DFT results

the aqueous oxidation of the Si-Si bond of SiH(OSiH3)(SiH3)-SiH3 (a cluster model of silicon's native oxide) by H2O2, 3 further explicit waters, etchant at 1 mol/L, multistep oxidation | PBE0-D3(BJ)/SMD//B3LYP-D4 (remark: this method missed its lab check; the change with temperature is unreliable) | log10 of the Eyring rate per bond in s⁻¹ (80 °C, 1 mol/L of etchant): -0.9
wet-etch step in which HF and H₃O⁺ in water jointly break the Si-O bond of the SiO₂ cluster model Si(OH)₃-OSi(OH)F₂, microsolvated by 3 additional H2O, c(preassociated etchant) = 1 mol/L, associative path | r2SCAN-D4/SMD//B3LYP-D4 (remark: this method missed its lab check; the change with temperature is unreliable) | log10 of the Eyring rate per bond in s⁻¹ (80 °C, 1 mol/L of preassociated etchant): 3.2